Calculated properties

Within DFT (r2SCAN), SrCaTl4In2 [I4/mmm] is found to have a bandwidth of hyperbolic dispersion of 0.00 eV, a C* value in CIELAB colour space of 3, a lightness index L* of 93, a redness (a*) of -1, a b* of 3 and a lowest plasma energy ħω_p over all polarisations of 7.07 eV.

Li2Mg4Ag2Si3 [Immm] was studied in DFT (r2SCAN), where its bandwidth of hyperbolic dispersion equals 0.00 eV, its C* value in CIELAB colour space equals 6, its lightness index L* equals 79, its redness (a*) equals 2, its b* equals -5 and its lowest plasma energy ħω_p over all polarisations equals 1.52 eV.

Within DFT (r2SCAN), Bi4SiTe5 [I4/m] is found to have a bandwidth of hyperbolic dispersion of 0.00 eV, a C* value in CIELAB colour space of 2, a lightness index L* of 90, a redness (a*) of 1, a b* of -1 and a lowest plasma energy ħω_p over all polarisations of 7.36 eV.

211 MAX phase Lu2SnC was studied in DFT (r2SCAN), where its bandwidth of hyperbolic dispersion equals 0.60 eV, its C* value in CIELAB colour space equals 6, its lightness index L* equals 78, its redness (a*) equals 1, its b* equals 6 and its lowest plasma energy ħω_p over all polarisations equals 1.46 eV.

Within DFT (r2SCAN), YNiAlSi [Cmcm] is found to have a bandwidth of hyperbolic dispersion of 0.00 eV, a C* value in CIELAB colour space of 3, a lightness index L* of 73, a redness (a*) of -2, a b* of 3 and a lowest plasma energy ħω_p over all polarisations of 3.82 eV.

Ba2Nb5O9 [P4/mmm] was studied in DFT (r2SCAN), where its bandwidth of hyperbolic dispersion equals 0.45 eV, its C* value in CIELAB colour space equals 14, its lightness index L* equals 64, its redness (a*) equals -1, its b* equals 14 and its lowest plasma energy ħω_p over all polarisations equals 1.25 eV.

Within r²SCAN+rVV10, NbPS [Immm] is found to have a bandwidth of hyperbolic dispersion of 0.16 eV, a C* value in CIELAB colour space of 2, a lightness index L* of 72, a redness (a*) of -1, a b* of -2 and a lowest plasma energy ħω_p over all polarisations of 1.74 eV.

Ti3SnC [Pm-3m] was studied in DFT (r2SCAN), where its bandwidth of hyperbolic dispersion equals 0.00 eV, its C* value in CIELAB colour space equals 4, its lightness index L* equals 74, its redness (a*) equals 3, its b* equals 3 and its lowest plasma energy ħω_p over all polarisations equals 1.14 eV.

AgSn5Sb3P [R3m] was studied in DFT (r2SCAN), where its bandwidth of hyperbolic dispersion equals 0.00 eV, its C* value in CIELAB colour space equals 1, its lightness index L* equals 92, its redness (a*) equals 0.00, its b* equals 0.00 and its lowest plasma energy ħω_p over all polarisations equals 4.12 eV.

Within r²SCAN+rVV10, BaZn4As2 [Cmmm] is found to have a bandwidth of hyperbolic dispersion of 0.29 eV, a C* value in CIELAB colour space of 5, a lightness index L* of 71, a redness (a*) of 1, a b* of -5 and a lowest plasma energy ħω_p over all polarisations of 3.04 eV.

Within DFT (r2SCAN), Ac2Mo3Si4 [P21/c] is found to have a bandwidth of hyperbolic dispersion of 0.00 eV, a C* value in CIELAB colour space of 1, a lightness index L* of 75, a redness (a*) of 1, a b* of -1 and a lowest plasma energy ħω_p over all polarisations of 1.34 eV.

BaPdAl [Pbcm] was studied in DFT (r2SCAN), where its bandwidth of hyperbolic dispersion equals 0.00 eV, its C* value in CIELAB colour space equals 9, its lightness index L* equals 81, its redness (a*) equals -2, its b* equals 9 and its lowest plasma energy ħω_p over all polarisations equals 1.64 eV.

Within DFT (r2SCAN), LiNiIn2 [Fm-3m] is found to have a bandwidth of hyperbolic dispersion of 0.00 eV, a C* value in CIELAB colour space of 9, a lightness index L* of 82, a redness (a*) of -8, a b* of 4 and a lowest plasma energy ħω_p over all polarisations of 6.77 eV.

CdTi2Si2N5 [R-3m] was studied in r²SCAN+rVV10, where its bandwidth of hyperbolic dispersion equals 0.78 eV, its C* value in CIELAB colour space equals 25, its lightness index L* equals 70, its redness (a*) equals 2, its b* equals 25 and its lowest plasma energy ħω_p over all polarisations equals 0.23 eV.

LiPdSn4 [I4/mcm] was studied in DFT (r2SCAN), where its bandwidth of hyperbolic dispersion equals 0.00 eV, its C* value in CIELAB colour space equals 1, its lightness index L* equals 87, its redness (a*) equals 1, its b* equals 0.00 and its lowest plasma energy ħω_p over all polarisations equals 4.61 eV.

Within DFT (r2SCAN), BaSrCd4 [Imm2] is found to have a bandwidth of hyperbolic dispersion of 0.00 eV, a C* value in CIELAB colour space of 7, a lightness index L* of 83, a redness (a*) of -2, a b* of 7 and a lowest plasma energy ħω_p over all polarisations of 2.90 eV.

LiCu2Al [Fm-3m] was studied in DFT (r2SCAN), where its bandwidth of hyperbolic dispersion equals 0.00 eV, its C* value in CIELAB colour space equals 30, its lightness index L* equals 84, its redness (a*) equals 9, its b* equals 29 and its lowest plasma energy ħω_p over all polarisations equals 8.74 eV.

Within DFT (r2SCAN), Pd2GeTe6 [P-3m1] is found to have a bandwidth of hyperbolic dispersion of 0.00 eV, a C* value in CIELAB colour space of 3, a lightness index L* of 91, a redness (a*) of -1, a b* of 3 and a lowest plasma energy ħω_p over all polarisations of 4.00 eV.

Within DFT (r2SCAN), ScHfTi2N4 [P63/mmc] is found to have a bandwidth of hyperbolic dispersion of 0.00 eV, a C* value in CIELAB colour space of 38, a lightness index L* of 75, a redness (a*) of 9, a b* of 37 and a lowest plasma energy ħω_p over all polarisations of 3.52 eV.

PtGaGe [F-43m] was studied in DFT (r2SCAN), where its bandwidth of hyperbolic dispersion equals 0.00 eV, its C* value in CIELAB colour space equals 5, its lightness index L* equals 78, its redness (a*) equals 5, its b* equals 3 and its lowest plasma energy ħω_p over all polarisations equals 6.96 eV.

Hg5Cd3Se4 [P3m1] was studied in r²SCAN+rVV10, where its bandwidth of hyperbolic dispersion equals 0.11 eV, its C* value in CIELAB colour space equals 13, its lightness index L* equals 67, its redness (a*) equals 9, its b* equals -9 and its lowest plasma energy ħω_p over all polarisations equals 0.61 eV.

Within DFT (r2SCAN), BaHgGe [P63/mmc] is found to have a bandwidth of hyperbolic dispersion of 0.00 eV, a C* value in CIELAB colour space of 11, a lightness index L* of 74, a redness (a*) of 7, a b* of 9 and a planar-surface α_s of 52 %.

Within DFT (r2SCAN), Sc2RuHg [P4/mmm] is found to have a bandwidth of hyperbolic dispersion of 0.00 eV, a C* value in CIELAB colour space of 5, a lightness index L* of 72, a redness (a*) of 5, a b* of 2 and a lowest plasma energy ħω_p over all polarisations of 4.72 eV.

SrPt2Al2 [P4/nmm] was studied in r²SCAN+rVV10, where its bandwidth of hyperbolic dispersion equals 0.00 eV, its C* value in CIELAB colour space equals 8, its lightness index L* equals 85, its redness (a*) equals -2, its b* equals 8 and its lowest plasma energy ħω_p over all polarisations equals 3.57 eV.

ScZr3S6 [C2/m] was studied in DFT (r2SCAN), where its bandwidth of hyperbolic dispersion equals 0.38 eV, its C* value in CIELAB colour space equals 13, its lightness index L* equals 50, its redness (a*) equals 3, its b* equals -13 and its lowest plasma energy ħω_p over all polarisations equals 3.02 eV.

Within DFT (r2SCAN), Hf3Si2 [P4/mbm] is found to have a bandwidth of hyperbolic dispersion of 0.00 eV, a C* value in CIELAB colour space of 4, a lightness index L* of 75, a redness (a*) of 0.00, a b* of 4 and a lowest plasma energy ħω_p over all polarisations of 3.32 eV.

SrZnBi2 [I4/mmm] was studied in DFT (r2SCAN), where its bandwidth of hyperbolic dispersion equals 1.09 eV, its C* value in CIELAB colour space equals 11, its lightness index L* equals 72, its redness (a*) equals -5, its b* equals -10 and its lowest plasma energy ħω_p over all polarisations equals 0.63 eV.

Within DFT (r2SCAN), CaCu2Ge2 [I4/mmm] is found to have a bandwidth of hyperbolic dispersion of 0.00 eV, a lightness index L* of 67, a b* of -5, a lowest plasma energy ħω_p over all polarisations of 5.47 eV, a Q_LSP (−ε′/ε″) at 633 nm of 0.00 and a 633 nm reflectivity of 36 %.

Within DFT (r2SCAN), CaCu4Zn2 [I4/mmm] is found to have a bandwidth of hyperbolic dispersion of 0.00 eV, a C* value in CIELAB colour space of 11, a lightness index L* of 87, a redness (a*) of 4, a b* of 10 and a lowest plasma energy ħω_p over all polarisations of 5.77 eV.

Within r²SCAN+rVV10, ScTi2PtN [I4/mcm] is found to have a bandwidth of hyperbolic dispersion of 0.00 eV, a C* value in CIELAB colour space of 10, a lightness index L* of 78, a redness (a*) of 3, a b* of 10 and a lowest plasma energy ħω_p over all polarisations of 2.07 eV.

SrNi2Si2 [I4/mmm] was studied in DFT (r2SCAN), where its bandwidth of hyperbolic dispersion equals 0.00 eV, its C* value in CIELAB colour space equals 12, its lightness index L* equals 85, its redness (a*) equals -2, its b* equals 12 and its lowest plasma energy ħω_p over all polarisations equals 3.33 eV.

Li4Y3Ge4 [Immm] was studied in DFT (r2SCAN), where its bandwidth of hyperbolic dispersion equals 0.00 eV, its C* value in CIELAB colour space equals 1, its lightness index L* equals 73, its redness (a*) equals 1, its b* equals 0.00 and its lowest plasma energy ħω_p over all polarisations equals 2.19 eV.